crystal & symmetry & case & method & remark & result \\
\hline
InAl$_5$As$_3$P$_3$ & P3m1 & (0001) in-plane biaxial strain of -3% & r2SCAN+D3(BJ) & - & energy relative to the unstrained cell 23.68 meV/atom; mean in-plane stress, positive in tension -5.854 GPa \\
LiLa$_2$NbO$_6$ & P2$_1$/c & +3% shear, axes [001] and [010] & BEEF-vdW & - & energy relative to the unstrained cell 2.321 meV/atom; shear stress 1.863 GPa \\
LaH$_2$I & R$\bar{3}$m & +1.5% shear, axes [11$\bar{2}$0] and [1$\bar{1}$00] & r2SCAN+D3(BJ) & - & energy relative to the unstrained cell 0.544 meV/atom; shear stress 0.560 GPa \\
In$_2$SbGaAlAs$_5$ & Cm & +4.5% uniaxial strain parallel to [001] & BEEF-vdW & - & energy relative to the unstrained cell 8.566 meV/atom; uniaxial stress, positive in tension 2.262 GPa \\
HfFeGa5 & P4/mmm & -3.6% uniaxial strain along [100], other dimensions held & PET-OMAD-S (machine-learned potential) & - & energy relative to the unstrained cell 12.61 meV/atom; uniaxial stress, positive in tension -7.526 GPa \\
ordered Mg$_{0.5}$Zn$_{0.5}$O & Cmmm & (001) in-plane biaxial strain of -0.5% & DFT-PBEsol & - & energy relative to the unstrained cell 0.384 meV/atom; mean in-plane stress, positive in tension -0.612 GPa \\
YNbSe$_4$ & C2/c & (010) in-plane biaxial strain of -2% & PET-MAD-S 1.6 (machine-learned potential) & - & energy relative to the unstrained cell 8.221 meV/atom; mean in-plane stress, positive in tension -2.661 GPa \\
In$_2$Al$_2$P$_3$Sb & R3m & (11$\bar{2}$0) in-plane biaxial strain of +2% & DFT (r2SCAN) & - & energy relative to the unstrained cell 8.713 meV/atom; mean in-plane stress, positive in tension 2.716 GPa \\
BeZn$_4$S$_4$Te & R3m & -3.6% uniaxial strain parallel to [11$\bar{2}$0] & DFT (r2SCAN) & - & energy relative to the unstrained cell 8.062 meV/atom; uniaxial stress, positive in tension -3.626 GPa \\
Ga$_2$AlAsSb$_2$ & P3m1 & +0.75% uniaxial strain parallel to [0001] & hybrid DFT (HSE06) & - & energy relative to the unstrained cell 0.531 meV/atom; uniaxial stress, positive in tension 0.831 GPa \\
pyrite-type GeN$_2$ & Pa$\bar{3}$ & (001) in-plane biaxial strain of +1% & DFT (r2SCAN) & - & energy relative to the unstrained cell 3.192 meV/atom; mean in-plane stress, positive in tension 5.838 GPa \\
Sr$_3$Sc$_2$O$_6$ & I4/mmm & (001) in-plane biaxial strain of +2.4% & rigid-ion Morse (force field) & - & energy relative to the unstrained cell 14.74 meV/atom; mean in-plane stress, positive in tension 6.026 GPa \\
SrAg5 & P6/mmm & +3% biaxial strain in the (11-20) plane & SCAN+rVV10 & doubtful & energy relative to the unstrained cell 12.24 meV/atom \\
ZnTe & P6422 & +1.5% uniaxial strain along [0001] & DFT (r2SCAN) & - & energy relative to the unstrained cell 1.330 meV/atom; uniaxial stress, positive in tension 1.110 GPa \\
CrB-type YGe & - & -3.6% uniaxial strain parallel to [100] & AM05 & doubtful & energy relative to the unstrained cell 11.17 meV/atom \\
Mg$_2$Zn$_2$SSe$_3$ & P3m1 & uniaxial ε_[11$\bar{2}$0] = +2%, ε$_⊥$ = 0 & r2SCAN+D3(BJ)-ATM & - & energy relative to the unstrained cell 2.563 meV/atom; uniaxial stress, positive in tension 1.730 GPa \\